| Formula | Case | Functional | Remark | Adsorption energy relative to that on the clean surface (positive = destabilized) [eV] |
|---|---|---|---|---|
| Ru(CO)$_4$* on H-precovered Ru(0001), 3.9 H nm⁻² | 1.02 nm² of surface per periodic cell | RPBE//rev-vdW-DF2 | the same calculation in rev-vdW-DF2 missed its lab check on clean surfaces; a ligand is bound by another atom than usual; an adsorbed state may be short-lived; it may split as it lands; the search may have missed a lower arrangement of the layer | 0.17 |
| adsorbed O atom on O-precovered Mo(110), precoverage 4.6 × 10¹⁴ cm⁻² | 1.75 nm² of surface per periodic cell | r2SCAN+rVV10//rev-vdW-DF2 | the same calculation in rev-vdW-DF2 missed its lab check on clean surfaces; the clean surface's cell may differ in width | 0.15 |